Simulation summary

- Co2Ni2InSb (P-6m2): DFT-PBEsol (remark: not the ground state) net magnetic moment μ 0.36 μ_B/atom
- (001) Fe2Pt2Ni5 surface (C2/m), slab thickness = 12.5 Å: DFT-r2SCAN net magnetic moment μ 1.19 μ_B/atom
- Cs2CrF6, (110) thin film, roughly 13 Å in thickness, outermost F sites occupied by Cl: HSE12 net magnetic moment μ 0.22 μ_B/atom
- Hf8Ru2CoRh (I4/mmm): DFT-r2SCAN net magnetic moment μ 0.09 μ_B/atom
- (100) FeCo8 surface (I4/mmm), slab thickness = 3.7 Å: vdW-DF-cx+SOC net magnetic moment μ 1.82 μ_B/atom
- (110) IrNiCu2 surface (P4mm), slab thickness = 3.7 Å: DFT (LDA) net magnetic moment μ 0.20 μ_B/atom
- (010) Co4Ni surface (Immm), slab thickness = 3.5 Å: TM net magnetic moment μ 1.62 μ_B/atom
- (010) TiCoSi surface (P21/m), slab thickness = 3.6 Å: PBEsol+SOC net magnetic moment μ 0.09 μ_B/atom